DFT results

AuPdGe₂ in Pmn2₁ / DFT-PBE / cell volume per atom: 18 Å³ per atom
YSc₄N₅ in I4/mmm / DFT-PBE / incompressibility: 185 GPa